Compound & Space group & Theory & Mean atomic volume [Å3/atom] \\
\hline
Ni$_{9}$Sn & Cmmm, orthorhombic & r²SCAN & 11 \\
KMoCl4 & P-1 & r²SCAN+rVV10 & 24 \\